Calculated properties

We ran DFT (r2SCAN) on CFNSSn (Pnma, no. 62) and found that its r2SCAN gap without the coupling is 2.99 eV.